DFT results

Calculations on CoNiZr2(0 1 0) surface (No. 11) (film thickness 4.0 Å) with HISS yield a density of states N(E) averaged over approximately E_F ± 0.2 eV of 0.742 states/eV per atom.
Calculations on C40 Si2V with rMS-RPBEl yield a density of states N(E) averaged over approximately E_F ± 0.2 eV of 0.558 states/eV per atom.
With r2SCAN+SOC, we obtain for MgMo2Si2(1 0 0) surface (No. 127) (film thickness 6.6 Å) a density of states N(E) averaged over approximately E_F ± 0.2 eV of 0.925 states/eV per atom.
With BEEF-vdW, we obtain for L10 RhV(1 1 0) surface (film thickness 15.3 Å) a density of states N(E) averaged over approximately E_F ± 0.2 eV of 1.120 states/eV per atom.
Calculations on Ag4In(10-11) surface (No. 166) (film thickness 7.7 Å) with hybrid DFT (HSE06) yield a density of states N(E) averaged over approximately E_F ± 0.2 eV of 0.299 states/eV per atom.
With DFT (r2SCAN), we obtain for Ge3Si3Ta2Ti(0 0 1) surface (No. 5) (film thickness 13.3 Å) a density of states N(E) averaged over approximately E_F ± 0.2 eV of 0.562 states/eV per atom.
With DFT-PBEsol, we obtain for IrLa2 (No. 164) a density of states N(E) averaged over approximately E_F ± 0.2 eV of 0.826 states/eV per atom and a Fermi velocity averaged over the Fermi surface of 4.009 10⁵ m/s.
With r2SCAN+D3(BJ), we obtain for a sheet of NbWSSe3 (Pmn21) (2 layers) a density of states N(E) averaged over approximately E_F ± 0.2 eV of 0.414 states/eV per atom.